## α-cristobalite SiO₂(101) surface with 4.9 single silanol groups per nm², Hf atom (in C8H14HfNO; bonded to O, N and 5 C, and to O of the surface) of the adsorbed product of the step O-Hf(C5H5)(NMe2)2* + MeOH → O-Hf(C5H5)(NMe2)(OMe)* + HNMe2 (earlier: HfCp(NMe2)3 binds at O-H and loses NMe2 as HNMe2), at a coverage of 0.61/nm²
r2SCAN ΔSCF on r2SCAN+rVV10 geometries results
remark: its lab check passed, but had no case like this; its calibration, in a metal, may not carry over; the product may have lower forms; less sure for a transition metal in a compound
BE(Hf 4f7/2) relative to E_vac of the surface prior to adsorption (single-line experimental calibration): 21.55 eV

## a Si dangling bond (backed by three O) near the interface of SiO2 on Si(001) (model 2), 2.6 Å into the amorphous SiO2 from interface 1, total charge 0, reaction: among the atoms of Si• + HCl, a step that breaks H-Cl and Si-H and forms Si-H and Si-Cl
DFT (r2SCAN) results
remark: one path at one site in one model; not checked against measurements
relative energy of the initial state (zero: separated neutral dangling bond and HCl gas molecule): -0.58 eV
final-state energy relative to the isolated neutral dangling bond and gas-phase HCl: -0.07 eV
reaction energy referenced to isolated reactants, with the products fully separated: -0.02 eV

## wurtzite AlN co-doped with Zn (8.33% of cation sites) and Si (8.33% of cation sites), (0001) monodomain film, in-plane biaxial strain -3%, a single quasi-random Al₄₀Zn₄Si₄N₄₈ configuration
DFT (PBEsol) results
remark: not checked against measurements
C11: 420 GPa
C12: 177 GPa
C13: 114 GPa
C33: 435 GPa
C44: 93 GPa

## tetragonal PbTiO₃(001) thin film (space group P4mm) with platinum (001) top and bottom electrodes shorted together, 17 cation planes thick, ending in PbO, fcc Pt strained to fit the film, abrupt single-domain model, with La in place of all the outermost cations at its top interface, polarized toward the top interface, planes counted from the interface that the polarization points away from
r2SCAN+rVV10 results
remark: not checked against measurements
polar cation–anion off-centring along the film normal in cation layer 13: 0.26 Å
polar cation–anion off-centring along the film normal in cation layer 14: 0.21 Å
polar cation–anion off-centring along the film normal in cation layer 15: 0.26 Å
polar cation–anion off-centring along the film normal in cation layer 16: 0.16 Å
polar cation–anion off-centring along the film normal in cation layer 17: 0.46 Å

## Cu(cyclo[CCH2CH2CHCHCH2CH2CH]) adsorbed on Al-terminated θ-CuAl2(001)
rev-vdW-DF2 results
remark: the surface itself rearranges
net atoms-in-molecules (AIM) charge of the adsorbate: -2.41 e
work function shift on adsorption at 1 adsorbate per 1.46 nm²: -0.36 eV
highest unscaled harmonic adsorbate frequency ω_max: 3022 cm⁻¹

## the gas-phase ion-pair formation e⁻ + ScEtCl2 → ScEtCl⁺ (rearranged) + Cl⁻ + e⁻
CCSD(T)//ωB97X-D3(BJ) results
remark: not checked against measurements
thermodynamic threshold (T = 0 K): 8.11 eV

## Pd₂CaSi₂ (I4/mmm), cell and coordinates from the r²SCAN meta-GGA
DFT (PBEsol) results
ballistic-limit conductance per cross-sectional area, current crossing the (001) plane: 0.613 ×10¹⁵ S/m²
ballistic-limit conductance per cross-sectional area, current crossing the (100) plane: 0.682 ×10¹⁵ S/m²
ballistic-limit conductance per cross-sectional area, current crossing the (110) plane: 0.668 ×10¹⁵ S/m²
ballistic-limit conductance per cross-sectional area, current crossing the (101) plane: 0.684 ×10¹⁵ S/m²
ballistic-limit conductance per cross-sectional area, current crossing the (111) plane: 0.681 ×10¹⁵ S/m²

## interstitial B at the coincidence interface of tetragonal WSi2(110) with Ti-terminated TiN(111), one solute atom per 0.71 nm², matched at 4:9 surface cells, rotated by 0.2°, TiN strained by 1.2% and 0.4%
DFT (PBEsol) results
remark: the same calculation in r2SCAN missed its lab check; an idealized interface, with no sites tried inside the TiN; the conductor would break within itself first
solute-induced change in the work of separation per solute atom in the Rice-Wang model, solute on the TiN side after fracture (negative = embrittling): 0.29 eV

## surface step CH₃C(O)NCH* + O* → CH₃C(O)NC* + OH* on the (111) face of rhodium
optB88-vdW//rev-vdW-DF2 results
remark: the same calculation in rev-vdW-DF2 missed its lab check
reaction barrier referenced to the separately adsorbed reactants: 1.56 eV

## the gas-phase dissociative electron attachment e⁻ + GeOCl → GeO⁻ + Cl
r2SCAN-D4//ωB97X-D3(BJ) results
remark: not checked against measurements
thermodynamic threshold (T = 0 K): 1.31 eV

## a-In–Ga–Zn–O with cation ratio In:Ga:Zn = 1:3:6, Ga atom (neighbours O at 1.84, 1.84, 1.86 and 1.90 Å; nearest metal Ga at 3.05 Å), no defects, quench #3
LAK ΔSCF on r2SCAN geometries results
remark: not checked against measurements; a learned potential made the glass
Ga 2p BE shift vs. mean Ga BE of the defect-free film: -0.13 eV

## coincidence interface of Cu(111) with N-terminated wurtzite AlN(000-1), lattices matched 13:9 by surface cells, in-plane rotation 13.9°, AlN lattice strained to fit by -2.2% and -2.2%
DFT (r2SCAN) results
remark: not checked against measurements; an idealized interface; the clean interface may be only metastable
work of cleaving inside the Cu, leaving its interfacial layer attached: 3.40 J/m^2

## amorphous In-Ga-Zn oxide (In:Ga:Zn = 10:1:1), In atom (bonded to 6 O; to 5 O without the defect; 3.63 Å from the defect) at an O vacancy holding one H (charge -1; as H on metal; the missing O was bonded to 3 In; nearest metals In at 2.1 Å, In at 2.2 Å, In at 2.4 Å, Ga at 2.9 Å and In at 3.5 Å)
LAK on r2SCAN geometries results
remark: such values missed their lab check, which had only other elements; a learned potential made the glass; it may ionize in a larger cell; metals trap two of the electrons, and in HSE06 such forms are almost never as stable as charge +1; includes a lasting rearrangement of the glass
C_Q(¹¹⁵In): 221 MHz

## titanium–oxygen bond rupture by H₂O₂ in water, with the oxygen–oxygen bond preserved, for the Ti(OH)₃–OSi(OH)₃ cluster representing titanium silicate, pathway with the entering group first bound to the metal, at 1 M etchant with 3 more explicit waters
PBE0-D3(BJ)/SMD//B3LYP-D4 results
remark: this method missed its lab check; includes the metal's uptake of water; the metal may hold too few waters; forms with a further bridge, which can be much lower, were left out
relative Gibbs energy of the pre-reactive complex (25 °C, separated reactants as zero): 2.3 kJ mol⁻¹
G(TS1) − G(separated reactants) for Ti–O formation at 25 °C: 47.0 kJ mol⁻¹
ΔG(separated reactants → intermediate) at 25 °C, with the bond still intact and a new ligand other than water on the metal: 43.0 kJ mol⁻¹
ΔG of TS2 vs. separated reactants (Ti–O cleavage, 25 °C): 45.0 kJ mol⁻¹
ΔG(separated reactants → product complex) at 25 °C: -5.4 kJ mol⁻¹

## gaseous ZrF4(PMe3), name: tetrafluoro(trimethylphosphine)zirconium
B2GP-PLYP-D3(BJ)//ωB97X-D3(BJ) results
remark: not checked against measurements; the ion is at best metastable; a dipole-bound anion wouldn't show in this basis
adiabatic electron affinity (EA_a): -0.06 eV

## single W adatom on one layer of pseudomorphic Nb on Ta(110)
r2SCAN+rVV10 results
remark: the added element's arrangement is assumed
shortest distance to an Nb atom at the transition state of the lowest-barrier hop: 2.38 Å
adatom z coordinate at the saddle point of the easiest hop, with the clean surface's topmost atom at z = 0: 1.75 Å
QTAIM (Bader) charge at the saddle point of the lowest-barrier hop: -0.58 e
adatom local spin magnetic moment, magnitude, by Hirshfeld analysis at the saddle of the minimum-barrier hop: 0.00 μB

## first intermediate in the aqueous cleavage of the Si-N bond of Si(OH)3-N(SiH3)2 (a cluster model of silicon nitride) by HF with H3PO4, 3 further explicit waters, etchant at 1 mol/L, its parts already together, associative path; at this point: adduct
B3LYP-D4/C-PCM results
Si-N bond distance (bond to the leaving group): 1.746 Å
Si–F bond distance (new bond): 1.736 Å
angle between the newly bound group and the leaving group at the reaction center: 91 degrees

## amorphous Si₃N₄ (NH₂: 4.3 nm⁻², NH: 4.3 nm⁻²), F atom (bonded to Si of the surface) of reacted NF3 (split into N2 (with N from the slab, with no bond to the surface), 2 × F (on Si) and HF (with H from the slab, with no bond to the surface)), at a coverage of 0.86/nm²
r2SCAN on r2SCAN+rVV10 geometries results
remark: one small patch, and a learned potential made the glass; the surface is metastable, as it has a lower form; other products may be lower
ground-state Bader charge of F: -0.87 e
q_Bader(F) with the core hole (hole charge included): -0.04 e
adsorbate's uptake of Bader electrons in response to core ionisation (overstates the charge transfer): 0.21

## aqueous cleavage of the Hf-N bond of Hf(NH2)3-NHHf(NH2)3 (a cluster model of a nitrogen-rich nitride of Hf) by H3PO4, 3 additional explicit water molecules, 1 M etchant, alternative to the lowest pathway found, incoming group binds to the metal first
ωB97M-V/C-PCM//B3LYP-D4 results
remark: this method missed its lab check; the metal has fewer neighbors than in many solids, so may react far more easily than its film; the metal may hold too few waters; ωB97M-V's barriers on metals are below measured ones; forms with a further bridge, which can be much lower, were left out
Gibbs free energy barrier at 25 °C (largest rise from the reactants or any preceding minimum): 90.9 kJ mol⁻¹

## single Ir atom adsorbed on clean AlN(101̄0)
r2SCAN+rVV10 results
shortest distance to an N atom at the transition state of the lowest-barrier hop: 1.99 Å
adatom z coordinate at the saddle point of the easiest hop, with the clean surface's topmost atom at z = 0: 1.81 Å
QTAIM (Bader) charge at the saddle point of the lowest-barrier hop: -0.42 e
adatom local spin magnetic moment, magnitude, by Hirshfeld analysis at the saddle of the minimum-barrier hop: 0.95 μB

## clean ruthenium (0001) surface, reaction NH3 → NH2* + H* (dissociative adsorption), 1.01 nm² surface cell
transition-state theory on RPBE//r2SCAN+rVV10 results
remark: r2SCAN+rVV10 missed its lab check on barriers
lg(r/s⁻¹) per free surface site, gas → TS, 1 Torr, 300 °C: -3.4
lg(r/s⁻¹) per free surface site, gas → TS, 1 Torr, 400 °C: -2.5
log10 of the rate constant in s⁻¹ from the adsorbed state at 100 °C: -3.7
log10 of the rate constant in s⁻¹ from the adsorbed state at 200 °C: -0.4
log10 of the rate constant in s⁻¹ from the adsorbed state at 300 °C: 1.8
log10 of the rate constant in s⁻¹ from the adsorbed state at 400 °C: 3.4

## non-crystalline InGaZnO₄, O atom (bonded to 3 In and 1 Zn; 2.76 Å from the defect) at an O vacancy (charge +2; the missing O was bonded to 1 In and 2 Zn; nearest metals In at 2.2 Å, Zn at 2.4 Å, Zn at 2.5 Å, Ga at 2.7 Å and Ga at 2.8 Å)
LAK on r2SCAN geometries results
remark: such values missed their lab check; a learned potential made the glass
NQCC C_Q for ¹⁷O: 2.96 MHz

## amorphous Al2O3 with 7.2 OH per nm², WCl5 adsorbed on a full inhibitor layer of acetic acid (bound by AcOH + OH* → C2H3O2* + H2O; 5.4 per nm²), less one molecule per cell,, 1.11 nm² cell, gas at 10 Pa
transition-state theory on rev-vdW-DF2//r2SCAN+rVV10 results
remark: not checked against measurements; one patch of a glass that a learned potential made; the reference layer relaxed to a lower form; the slab has a lower form; with estimated vibrations
base-10 logarithm of the equilibrium fractional coverage of the intact adsorbate at 400 °C, without reactions: -4.8

## ZrO2 (Pca21), Ta on Zr's site
DD-RSH-CAM results
remark: this method missed its lab check on levels
0–0 transition energy for hole capture starting from charge state 0: 5.29 eV
structural relaxation energy after a defect of charge 0 captures a hole: 1.04 eV
average vibrational quantum for hole capture by a center of charge 0: 79 meV
lower bound to the Huang-Rhys S factor for hole capture at a centre in charge state 0: 13.2
ΔE_b (classical, nonradiative hole capture, q = 0): 4.33 eV
luminescence band maximum for radiative capture of a hole by the defect with charge 0: 4.25 eV

## amorphous Ta₂O₅ with 4.7×10¹⁴ OH/cm², reaction O-H* + Mo(NtBu)2(NMe2)2 → O-Mo(NtBu)2(NMe2)* + HNMe2 (Mo(NtBu)2(NMe2)2 = bis(tert-butylimido)bis(dimethylamido)molybdenum), A = 1.27 nm², P = 10 Pa
transition-state theory on rev-vdW-DF2//r2SCAN+rVV10 results
remark: this method missed its lab check on sticking probabilities; a lower, reacted state exists; an upper limit; no saddle was found; one patch of a glass that a learned potential made; the slab has a lower form
log10 of the probability of reaction per gas-surface collision at 250 °C: 0.0

## Al(acac)Cl₂ adsorbed on Al/Ni-terminated NiAl(110), acac: acetylacetonate
detailed balance with unit sticking on r2SCAN+rVV10//rev-vdW-DF2 results
remark: the same calculation in rev-vdW-DF2 missed its lab check on binding energies
log10(k_des/s⁻¹) at 200 °C: 6.3
log10(k_des/s⁻¹) at 300 °C: 8.2
log10(k_des/s⁻¹) at 400 °C: 9.6

## single gas-phase pair of neutral K and Au atoms, lowest electronic state found, relative to the separated-atom limit
scalar-relativistic ωB97M-V results
remark: not checked against measurements
interatomic potential energy U(r) at r = 0.7 Å: 678.3 eV
interatomic potential energy U(r) at r = 0.8 Å: 403.1 eV
interatomic potential energy U(r) at r = 0.9 Å: 246.3 eV
interatomic potential energy U(r) at r = 1 Å: 155.3 eV
interatomic potential energy U(r) at r = 1.1 Å: 100.2 eV
interatomic potential energy U(r) at r = 1.2 Å: 65.51 eV

## SiHN(CH₃)₂(ads) → N(CH₃)₂(ads) + SiH(ads) on Mo₅Si₃(110) with Si termination
optB88-vdW//rev-vdW-DF2 results
remark: the same calculation in rev-vdW-DF2 missed its lab check
activation energy (E_a) relative to the adsorbed reactant state: 1.00 eV

## Zn₃Lu (Pnma), relaxed using the r2SCAN functional, b the shortest axis and c the longest
PBEsol + Boltzmann transport with a constant relaxation time results
remark: the same calculation in r2SCAN missed its lab check on Hall coefficients for a constant mean free path; a component's sign depends on the scattering that is assumed
ordinary Hall effect (OHE) coefficient in a weak a-axis magnetic field at 295 K (negative for electrons): 5.44 ×10⁻¹⁰ m³/C
ordinary Hall coefficient for B ∥ b and ω_cτ ≪ 1 at 295 K (R_H < 0 for electrons): 0.271 ×10⁻¹⁰ m³/C
ordinary part of the weak-field Hall coefficient at 295 K for H//c (R_H < 0 if electron-like): 4.03 ×10⁻¹⁰ m³/C
orientationally averaged weak-field ordinary Hall coefficient at 295 K: 3.25 ×10⁻¹⁰ m³/C

## unsupported w-ZnO(101̄0) film (P6_3mc, 6 cation layers), 2×1 in-plane cell, uptake of 2 NH₃ per face per 34 Å²
r2SCAN+rVV10 results
remark: not checked against measurements
effective co-ordination number of cation layer 1, counting inwards from each face and averaging the two: 3.9
effective co-ordination number of cation layer 2, counting inwards from each face and averaging the two: 4.0
effective co-ordination number of cation layer 3, counting inwards from each face and averaging the two: 4.0

## Mn at the coincidence interface of Mo(110) with Ti-terminated TiN(111), substituting on the most compressed Mo site, one solute atom per 0.98 nm², matched at 14:13 surface cells, rotated by 0.8°, TiN strained by 0.2% and -2.7%
DFT (r2SCAN) results
remark: not checked against measurements; an idealized interface, with no sites tried inside the TiN
segregation energy ΔE_seg from a bulk Mo substitutional site (negative if bound): 0.14 eV

## HfO₂(1̄11) (monoclinic, hydroxylated, 2.3 terminal OH nm⁻² + 2.3 bridging OH nm⁻²), F atom (bonded to C, and to Hf of the surface) of intact adsorbed hexafluoroacetylacetone (enol), at a coverage of 0.76/nm²
r2SCAN ΔSCF on r2SCAN+rVV10 geometries results
remark: not checked against measurements; at best metastable, as a reacted form is lower; a bond of the surface opens
F 1s core-level shift vs. C-bonded F lying 1.35 Å from its non-hydrogen neighbour in gaseous Hhfac: -1.38 eV
initial-state part of the F 1s shift (relative to F bonded to C in gaseous Hhfac, 1.35 Å from its heavy neighbour): 0.26 eV
final-state (screening) part of the F 1s shift (relative to F bonded to C in gaseous Hhfac, 1.35 Å from its heavy neighbour): -1.64 eV